Calculated properties

Formula; Theory; Result
O_ads on Re(0001) (O2 dose 100 L, dosing temperature 350 K); BEEF-vdW (VASP); "adsorption energy of the last O atoms -2.98 eV; mean O adsorption energy -3.17 eV"
O/Al(111) adsorption system; r2SCAN (our DFT code); "O adsorption energy at 1/4 ML -4.45 eV; O adsorption energy from 1/4 to 1/2 ML -4.95 eV; change in work function at 1/4 ML 0.26 eV; upright O vibration at 1/4 ML 406 cm⁻¹"
O_ads on W(110) (O2 dose 3 L, dosing temperature 350 K); kinetic Monte Carlo on r2SCAN (our DFT code); oxygen coverage 0.085 ML
a Σ17(530) grain boundary in Mo with O in hole 3; r2SCAN; "segregation energy per defect -2.28 eV; boundary energy 0.806 J/m²; excess volume 0.436 Å; specific resistance 1.004 fΩ m²"
P in a void on the film side of the a-Ti0.50Si0.50/Si interface (sample 1, site 2, coordinated by 1 Ti and 4 Si); r2SCAN (VASP, relaxed); "segregation energy from the bulk -0.538 eV; shift of the electron barrier 0.116 eV; volume added by the dopant 9.98 Å³"
Al(NH2) + H3Si–SiH3 insertion reaction; r2SCAN (Psi4); "insertion barrier 89.49 kJ/mol; reaction energy -112.74 kJ/mol; singlet-triplet gap of the attacker 214.11 kJ/mol"
substitutional Sb on Si site 1 of plane 1, with 4 Si nearest neighbors, in sample 25 of an amorphous Ti0.50Si0.50 contact to Si; PET-MAD (a learned potential, unrelaxed); segregation energy from the bulk 0.274 eV
As substituting for Si on the film side of the interface between Si and amorphous Ti0.50Si0.50 (sample 4, site 1, coordinated by 1 Ti and 3 Si); PET-MAD (a learned potential, unrelaxed); segregation energy from the bulk -0.357 eV
Si(110)/SiO2 interface model C at -3.0% strain with P migrating along NH-Si(IV)-O around site 30 (NH in place of one O, Si-O-Si angles 156° and 147°); r2SCAN (VASP, on a learned potential's structure, mesh: 2); "formation energy relative to the atom in crystalline Si 4.04 eV; energy change in the hop 0.434 eV"
O_ads on Pt(111) (O2 dose 1000 L, dosing temperature 300 K); BEEF-vdW (VASP); "adsorption energy of the last O atoms -0.955 eV; mean O adsorption energy -0.943 eV"
C-decorated (10-13) grain boundary of Ru (interstitial site no. 1); PET-MAD (a learned potential); "segregation energy per defect -0.978 eV; excess volume 0.264 Å"
(10-13) grain boundary in Ru with a vacancy at the expanded site; r2SCAN (our DFT code, relaxing); "segregation energy per defect -0.241 eV; excess volume 0.683 Å; specific resistance 0.6932 fΩ m²"
Se for Ge in plane 1 (site 3, with 3 Ti, 2 Ge and 1 Si as neighbours) at a contact of amorphous Ti0.50(Si,Ge)0.50 on Si0.5Ge0.5, sample 2; r2SCAN (VASP, relaxed); "segregation energy from the bulk -1.76 eV; shift of the electron barrier 0.0677 eV; volume added by the dopant 8.88 Å³"
sulfur replacing silicon at site 4 (surrounded by 4 Ti and 4 Si) in atomic plane 1 of sample 26 of an amorphous Ti0.50Si0.50 contact on silicon; PET-MAD (a learned potential, unrelaxed); segregation energy from the bulk -0.969 eV
Ru (10-12) grain boundary with O segregated to interstitial sites 1 and 3; PET-MAD (a learned potential); "segregation energy per defect -1.52 eV; excess volume 1.18 Å"
oxygen on Os(0001), after 100 L of O2 at 300 K; the mean of r2SCAN and BEEF-vdW; "adsorption energy of the last O atoms -1.77 eV; mean O adsorption energy -2.19 eV"